First-principles data

Q: What does ωB97M-V/SMD//B3LYP-D4 give for Si–N bond cleavage in the silicon nitride cluster model Si(NHSiH3)(NH2)2-NHSiH3 by two HF molecules in aqueous solution (associative route in 1 M pre-associated etchant with 3 extra explicit solvent waters) (remark: this method missed its lab check)?
A: The Gibbs free energy of association of the separated reactants into the reactant complex at 25 °C is -11.0 kJ mol⁻¹, the Gibbs free energy of the first transition state (Si-F bond formation and H transfer) relative to the separated reactants at 25 °C is 5.5 kJ mol⁻¹, the Gibbs free energy of the first intermediate (adduct) relative to the separated reactants at 25 °C is -50.3 kJ mol⁻¹, the ΔG(TS2, 2 H transfers) vs. separated reactants at 25 °C is -43.3 kJ mol⁻¹, the Gibbs free energy change from the separated reactants to the second intermediate, an adduct, at 25 °C is -75.0 kJ mol⁻¹ and the Gibbs free energy of TS3 (Si-F bond formation) relative to the separated reactants at 25 °C is -45.7 kJ mol⁻¹.

Q: What does optB88-vdW on rev-vdW-DF2 geometries give for an ordered monolayer of the phosphonic acid C11H25O4P (R-PO(OH)2 → RPO3H* + ½ H2, R = 11-hydroxyundecyl) on adsorbate-free Rh(111) surface (molecules packed at 4.6 per nm², 2 to a cell) (remark: this kind of calculation missed its lab check; such changes were mostly too negative; noisy by about 0.05 eV)?
A: The work function shift ΔΦ on coating is -1.65 eV.